Simulation summary

When orthorhombic YBO2Te (Cmc2_1) is calculated with DFT (r2SCAN), the single-crystal elastic constant C11 is 112 GPa, the single-crystal elastic constant C12 is 12.7 GPa, the single-crystal elastic constant C13 is 13.7 GPa, the single-crystal elastic constant C22 is 55.1 GPa, the single-crystal elastic constant C23 is 22.4 GPa and the single-crystal elastic constant C33 is 173 GPa.
When monoclinic Li3NpS4 (P2/c) is calculated with DFT (r2SCAN), the single-crystal elastic constant C44 is 22.5 GPa, the single-crystal elastic constant C55 is 21.7 GPa, the single-crystal elastic constant C66 is 21.7 GPa, the single-crystal elastic constant C15 is 4.7 GPa, the single-crystal elastic constant C25 is -5.1 GPa and the single-crystal elastic constant C35 is -3.1 GPa.
We ran DFT (r2SCAN) on tetragonal PdPtAuSn (I-4m2) and found that its reflectivity (450 nm) is 49 %, its reflectivity (550 nm) is 49 %, its reflectivity (633 nm) is 49 % and its reflectivity (650 nm) is 50 %.
We ran r2SCAN+rVV10 on trigonal KPbRhBr6 (P-31c) and found that its nearest-neighbour bond length d(Rh–Br) is 2.50 Å, its nearest-neighbour bond length d(Pb–Br) is 3.03 Å and its nearest-neighbour bond length d(K–Br) is 3.21 Å.
We ran r2SCAN+rVV10 on orthorhombic Ca6P3O (Cmc2_1) and found that its average Bader volume of Ca is 15.8 Å^3, its average Bader volume of P is 46.4 Å^3 and its average Bader volume of O is 21.4 Å^3.
We ran r2SCAN+rVV10 on monoclinic In3BiSe (P2_1/m) (remark: metallic, and in good metals electrons carry most of the heat) and found that its B/G is 1.80, its longitudinal speed of sound is 2.64 km/s, its shear sound velocity is 1.49 km/s, its average sound speed v_avg is 1.66 km/s, its T_Debye is 159 K and its minimum phonon thermal conductivity is 0.32 W/mK.
We ran r2SCAN+rVV10 on triclinic C12H18N2O4 (P-1) and found that its cell volume per atom is 8.2 Å³ per atom.
When orthorhombic SrNi5Ge2 (Immm) is calculated with DFT (r2SCAN), the 3d-projected electron count per Ni site in the occupied bands is 8.9, the occupied Ni 3d band center relative to the Fermi level is -1.87 eV, the 4s-projected electron count per Ge site in the occupied bands is 1.5, the occupied Ge 4s band center relative to the Fermi level is -9.43 eV, the 4p-projected electron count per Ge site in the occupied bands is 3.3 and the occupied Ge 4p band center relative to the Fermi level is -3.85 eV.
We ran r2SCAN+U on tetragonal Rb2BaNp2O7 (I4/mmm) and found that its magnetic moment per atom is 0.00 μB/atom.
When cubic Bi12SnO20 (I23) is calculated with DFT (r2SCAN), the electric field gradient V_zz at Bi is -63.2 ×10²¹ V/m², the bismuth electric field gradient (EFG) asymmetry parameter is 0.18, the modulus of the bismuth nuclear quadrupole coupling e²Qq/h is 645 MHz, the highest Bi NQR frequency is 107 MHz and the electric field gradient V_zz at Sn is 0.00 ×10²¹ V/m².
When monoclinic Rb2CdUTe4 (P2/m) is calculated with r2SCAN+rVV10, the 4p-projected electron count per Rb site in the occupied bands is 6.0, the occupied Rb 4p band center relative to the Fermi level is -11.95 eV, the 4d-projected electron count per Cd site in the occupied bands is 10, the occupied Cd 4d band center relative to the Fermi level is -8.91 eV, the 6d-projected electron count per U site in the occupied bands is 2.4 and the 5f-projected electron count per U site in the occupied bands is 2.9.
When tetragonal CaEuH2Br2 (P4mm) is calculated with DFT (r2SCAN), the magnetic moment per atom is 1.17 μB/atom.